Computed values

Formula  Symmetry  Case  Functional  Remark  Formation energy E_f [eV]
Sc3GaN4  Cmmm  neutral Sc antisite on the Ga site (ScGa), 32-atom host supercell, chemical potentials taken from the elemental phases  hybrid DFT (HSE06)  doubtful: it includes the strain energy of another functional's geometry  -4.3